DFT results

[r2SCAN+SOC] rhombohedral BaBiO3 (space group R-3, no. 148), K incorporated on the Bi sublattice (site 2 of 2), 1-in-8 replacement: energy of substitution = 0.2 eV
[HSE06] ScIn2GaN4 (space group Cm, no. 8), Mg incorporated on the Sc sublattice, 1-in-4 replacement: energy of substitution = 3.9 eV
[OFR2] Mg2PtGaO6 (space group R3, no. 146), Si incorporated on the Ga sublattice, 1-in-4 replacement (remark: doubtful: it includes the strain energy of another functional's geometry): energy of substitution = -2.7 eV
[PBEsol] Mg2SiO4 (space group Fd-3m, no. 227), Co incorporated on the Si sublattice, 1-in-8 replacement: energy of substitution = 7.0 eV
[r2SCAN] Hf5Zr2C3N4 (space group Cm, no. 8), O incorporated on the N sublattice (site 3 of 4), 1-in-12 replacement: energy of substitution = -1.5 eV
[PBEsol] Ti2TaAlC2 (space group P-3m1, no. 164), P incorporated on the C sublattice (next to 3 Ta and 3 Ti), 1-in-16 replacement (remark: doubtful): energy of substitution = 1.8 eV
[TM] Ir5InAl4 (space group P4/mmm), Tl substituting for In, 1 in 4 (remark: doubtful: it includes the strain energy of another functional's geometry): energy of substitution = 1.3 eV
[optB86b-vdW] NaCl-type SnSe, As incorporated on the Se sublattice, 1-in-16 replacement (remark: doubtful: it includes the strain energy of another functional's geometry): energy of substitution = 0.9 eV